First-principles data

compound	theory	calculated bandgap energy [eV]
natrochalcite-type Cu2RbH3Se2O10	DFT-HSE06	4.14